Within r2SCAN, Mg substituting for Ba in Ba2LaTaO6 (R-3) (1 in 6) is found to have a ΔE_sub of 2.19 eV. Within r2SCAN+rVV10, a Co-for-Ir substitution (Co_Ir) in D019 WIr₃ (sublattice concentration 1/18) is found to have a ΔE_sub of 0.70 eV. A Sn-for-Ga substitution (Sn_Ga) (site 2 of 3) in hexagonal Sr₂Ga₃Al (P6̄m2) (sublattice concentration 1/12) was studied in r2SCAN (remark: doubtful), where its ΔE_sub equals -0.27 eV. A Se-for-Te substitution (Se_Te) (site 5 of 5) in monoclinic Bi₂Sb₂STe₅ (Cm) (sublattice concentration 1/15) was studied in rev-vdW-DF2 (remark: doubtful), where its ΔE_sub equals -0.11 eV. A vanadium-for-Ge substitution in triclinic Tl₂GeSe₃ (P1̄) (sublattice concentration 1/6) was studied in PET-OMat-S (machine-learned potential), where its ΔE_sub equals -0.94 eV. Within r2SCAN+D3(BJ)-ATM, a S-for-O substitution (S_O) (site 1 of 2) in rhombohedral Ba₃MoO₆ (R3̄) (sublattice concentration 1/24) is found to have a ΔE_sub of 2.31 eV. An Ag-for-Cu substitution (Ag_Cu) (site 1 of 2) in orthorhombic Cu₃PSe₄ (Pmn2₁) (sublattice concentration 1/12) was studied in BEEF-vdW (remark: doubtful: it includes the strain energy of another functional's geometry), where its ΔE_sub equals 0.13 eV. A Mg-for-Ti substitution (Mg_Ti) in rhombohedral Ti₂NbTa₂C₅ (R3̄m) (sublattice concentration 1/8) was studied in PBEsol, where its ΔE_sub equals 3.61 eV. A Sb-for-Bi substitution (Sb_Bi) in triclinic SrBiNO₅ (P1) (sublattice concentration 1/4) was studied in vdW-DF2 (remark: doubtful: it includes the strain energy of another functional's geometry), where its ΔE_sub equals -0.41 eV. Within r2SCAN+D3(BJ)-ATM, a N-for-O substitution (N_O) (2-fold site) in orthorhombic BaVO₃Cl (Pnma) (sublattice concentration 1/24) (remark: doubtful: it includes the strain energy of another functional's geometry) is found to have a ΔE_sub of 5.04 eV. Within PBEsol, In substituting for Mg in MgRh2 (Fd-3m) (1 in 8) is found to have a ΔE_sub of 0.35 eV. Within PBEsol+D3(BJ), a Cd-for-Cu substitution (Cd_Cu) in tetragonal CuAl₂O₄ (I4₁/amd) (sublattice concentration 1/4) (remark: doubtful: it includes the strain energy of another functional's geometry) is found to have a ΔE_sub of -1.15 eV.